Simulation summary

Within HSE06 hybrid DFT, the intermetallic YPdGa2(010) surface in Cmcm (15.0 Å thin film) is found to have a calculated bandgap energy of 0.00 eV.
The (100) surface of KMnTe2 in I-4m2 (4.3 Å film) was studied in DFT (PBEsol), where its calculated bandgap energy equals 0.00 eV.
B1 scandium monoselenide was studied in HISS, where its calculated bandgap energy equals 0.00 eV.
Within HSE03, the intermetallic Ta3Nb3Pt2(10-10) surface in R32 (6.3 Å thin film) is found to have a calculated bandgap energy of 0.00 eV.